## Y3Rh2Pt (space group P4/mmm)
r2SCAN+SOC results
heat of formation: -1.02 eV per atom

## InGaSe<sub>2</sub> (space group P3m1, No. 156)
r²SCAN results
remark: doubtful: it includes the strain energy of another functional's geometry
heat of formation: -0.66 eV per atom

## SrCaO4 (space group C2)
PBEsol results
heat of formation: -2.05 eV per atom

## Ti<sub>4</sub>TaCrB<sub>4</sub> (space group P3m1, No. 156)
GAM results
remark: doubtful: it includes the strain energy of another functional's geometry
heat of formation: 0.18 eV per atom

## NbVInC (space group P-3m1)
mBEEF results
heat of formation: -0.43 eV per atom

## C<sub>10</sub>H<sub>7</sub>Br<sub>2</sub>NO<sub>3</sub>S (space group P-1, No. 2)
r²SCAN results
remark: doubtful: it includes the strain energy of another functional's geometry
heat of formation: -0.26 eV per atom

## Al<sub>3</sub>PtCu<sub>4</sub> (space group P2/m, No. 10)
r²SCAN results
heat of formation: -0.34 eV per atom

## CdI2-type TiTe<sub>2</sub>
r²SCAN results
remark: doubtful: it includes the strain energy of another functional's geometry
heat of formation: -0.83 eV per atom
expt.: formation enthalpy = -50.9 kcal/mol

## YOs2Ge2 (space group I4/mmm)
r²SCAN results
heat of formation: -0.44 eV per atom

## Y<sub>3</sub>InN (space group Pm-3m, No. 221)
r²SCAN results
remark: doubtful
heat of formation: -1.22 eV per atom

## SrAuZn<sub>2</sub>Ga (space group I4mm, No. 107)
r²SCAN results
heat of formation: -0.49 eV per atom

## CaCoNiSn<sub>2</sub> (space group I-4m2, No. 119)
PBEsol results
heat of formation: -0.30 eV per atom

## CdPO<sub>2</sub>F (space group P2<sub>1</sub>/m, No. 11)
SevenNet-0+D3(BJ) (machine-learned potential) results
remark: doubtful: it relaxed to a cell whose proportions differ from the given one's by over 8%
heat of formation: -1.58 eV per atom

## KYSiSe2S2 (space group P21)
SCAN+rVV10 results
remark: doubtful: it includes the strain energy of another functional's geometry
heat of formation: -1.55 eV per atom

## Ti<sub>5</sub>Al<sub>4</sub> (space group I4/mmm, No. 139)
MACE-MPA-0 (machine-learned potential) results
heat of formation: -0.28 eV per atom

## C<sub>10</sub>H<sub>34</sub>N<sub>4</sub>Rb<sub>2</sub>O<sub>22</sub>P<sub>4</sub> (space group P-1, No. 2)
PBEsol results
remark: doubtful: it includes the strain energy of another functional's geometry
heat of formation: -0.98 eV per atom

## Cd<sub>2</sub>HgZnSe<sub>4</sub> (space group Pm, No. 6)
LDA results
remark: doubtful: it includes the strain energy of another functional's geometry
heat of formation: -0.44 eV per atom

## Ag<sub>7</sub>Pd<sub>2</sub> (space group I4/mmm, No. 139)
r²SCAN results
heat of formation: -0.04 eV per atom

## SnNi<sub>3</sub> (space group I4/mmm, No. 139)
SevenNet-l3i5 (machine-learned potential) results
heat of formation: -0.20 eV per atom
expt.: SnNi3 (P63/mmc): formation enthalpy = -97.3 kJ/mol (298 K)

## Pd<sub>3</sub>Ni<sub>3</sub>Ag<sub>2</sub>AuSn<sub>6</sub> (space group R3, No. 146)
HSE06 results
heat of formation: -0.35 eV per atom

## KTaO2 (space group P63/mmc)
HSE06 results
heat of formation: -2.15 eV per atom

## Ti<sub>4</sub>CuNi (space group P4/mmm, No. 123)
HSE06 results
heat of formation: -0.19 eV per atom

## Nb6MoRu (space group I4/mmm)
LDA results
remark: doubtful: it includes the strain energy of another functional's geometry
heat of formation: -0.13 eV per atom

## VFe5Al4 (space group P4/mmm)
r²SCAN results
heat of formation: -0.16 eV per atom

## In<sub>2</sub>Ga<sub>3</sub>P<sub>5</sub> (space group Cm, No. 8)
PBEsol results
heat of formation: -0.31 eV per atom

## TaWNiAl5 (space group Pmm2)
MACE-MPA-0 (machine-learned potential) results
heat of formation: -0.25 eV per atom

## Nb<sub>3</sub>Ru<sub>4</sub>In (space group R-3m, No. 166)
HSE06 results
heat of formation: -0.41 eV per atom

## Ti<sub>4</sub>PtSe<sub>10</sub> (space group P-3m1, No. 164)
r2SCAN+D3(BJ) results
heat of formation: -1.13 eV per atom

## Y<sub>5</sub>Cu<sub>4</sub>Ga (space group P4/mmm, No. 123)
r²SCAN results
heat of formation: -0.33 eV per atom

## Te2Se (space group P-3m1)
r²SCAN results
remark: doubtful: it includes the strain energy of another functional's geometry
heat of formation: 0.09 eV per atom

## Mg<sub>3</sub>MnO<sub>4</sub> (space group Cmmm, No. 65)
LDA results
remark: doubtful: it includes the strain energy of another functional's geometry
heat of formation: -2.62 eV per atom

## La<sub>3</sub>Ru<sub>2</sub>Ga<sub>3</sub> (space group C2/m, No. 12)
PBEsol results
heat of formation: -0.49 eV per atom